[r²SCAN+rVV10] ordered Hf0.25Zr0.75S2 [R-3m], 2D form, 3 layers: E_vac − E_VBM = 6.73 eV
[AM05] BaCuAs [P213], (001) surface, 16.5 Å film: E_vac − E_VBM = 2.50 eV
[r²SCAN] (100)-oriented AgKSe surface [P4/nmm], 4.4 Å film: E_vac − E_VBM = 2.61 eV
[GGA-PBEsol] (11-20)-oriented SrCsSbBr6 surface [P312], 3.8 Å film (remark: doubtful: the cells may differ in a second way, such as a distortion that only some of them made, so their differences needn't come from the stated change): E_vac − E_VBM = 6.33 eV